{"compound": "Ga3Au4MgCa2", "space_group": "P-4m2", "method": "r2SCAN", "cell parameter a [Å]": 4.362, "cell length c [Å]": 10.89}
{"compound": "Bi4Sr8OF2", "space_group": "I4/mmm", "system": "selenium substituting for bismuth (14-fold site), 1 in every 8 substituted", "method": "r2SCAN", "cell parameter a [Å]": 4.950, "cell length c [Å]": 36.41, "average distance from the impurity site to the 14 nearest atoms [Å]": 3.622, "change in cell volume per atom [%]": -1.111}
{"compound": "In2PdY6", "space_group": "P-62m", "system": "zirconium substituting for yttrium (14-fold site), 1 in every 18 substituted", "method": "r2SCAN", "cell parameter a [Å]": 8.729, "cell length c [Å]": 3.815, "average distance from the impurity site to the 2 nearest atoms [Å]": 2.717, "change in cell volume per atom [%]": -1.272}
{"compound": "Sn2Al3ZnCa3", "space_group": "P31m", "method": "PBEsol", "cell parameter a [Å]": 7.257, "cell length c [Å]": 4.469}
{"compound": "ZrGe2O6", "space_group": "C2/c", "system": "bismuth substituting for zirconium, 1 in every 4 substituted", "method": "r2SCAN", "cell parameter a [Å]": 10.27, "lattice parameter b [Å]": 9.393, "cell length c [Å]": 5.653, "average distance from the impurity site to the 6 nearest atoms [Å]": 2.253, "change in cell volume per atom [%]": 0.582}
{"compound": "Al8PAs3Sb4", "space_group": "R3m", "system": "Te substituting for Sb (site 3 of 4), 8.33% Te", "method": "r2SCAN", "cell parameter a [Å]": 4.168, "cell length c [Å]": 82.26, "average distance from the impurity site to the 4 nearest atoms [Å]": 2.707, "change in cell volume per atom [%]": -0.011}
{"compound": "Sr2PdZn3Ga4", "space_group": "C222", "method": "PBEsol", "cell parameter a [Å]": 6.169, "lattice parameter b [Å]": 6.192, "cell length c [Å]": 10.34}
{"compound": "ordered Hf2Mo0.5W0.5Pb", "space_group": "P4/mmm", "method": "r2SCAN", "cell parameter a [Å]": 3.528, "cell length c [Å]": 6.531, "theoretical density [g/cm3]": 14.38, "mean NN distance [Å]": 2.944, "average distance from Mo to its 8 nearest neighbors [Å]": 2.905, "average distance from W to its 8 nearest neighbors [Å]": 2.905}
{"compound": "A15 PtV3", "system": "lead substituting for vanadium, 1 in every 24 substituted", "method": "r2SCAN", "cell parameter a [Å]": 4.820, "average distance from the impurity site to the 14 nearest atoms [Å]": 2.881, "change in cell volume per atom [%]": 2.314}
{"compound": "SbGaS2Te", "space_group": "Cc", "method": "PBEsol", "cell parameter a [Å]": 10.03, "lattice parameter b [Å]": 9.278, "cell length c [Å]": 7.192, "theoretical density [g/cm3]": 4.642, "mean NN distance [Å]": 2.371, "lattice angle β of the conventional cell [degrees]": 125.0}
{"compound": "Ag2CuSn", "space_group": "Pm", "system": "Au substituting for Cu (next to 6 Ag, 2 Cu and 4 Sn), 25% Au", "method": "r2SCAN", "cell parameter a [Å]": 5.911, "lattice parameter b [Å]": 4.643, "cell length c [Å]": 10.35, "average distance from the impurity site to the 12 nearest atoms [Å]": 2.931, "change in cell volume per atom [%]": 2.399}
{"compound": "Hf3Zr2Se7Te3", "space_group": "P3m1", "system": "I substituting for Se (site 6 of 7), 1 in 21", "method": "r2SCAN+D3(BJ)", "cell parameter a [Å]": 3.828, "cell length c [Å]": 32.15, "average distance from the impurity site to the 3 nearest atoms [Å]": 2.978, "change in cell volume per atom [%]": 0.775}